First-principles data

According to GFN1-xTB (tight binding), CoNiSi4 in R-3m, no. 166 (biaxial ε_∥ = -0.8%, (0001) plane) has a cell volume per atom of 14.1 A^3/atom.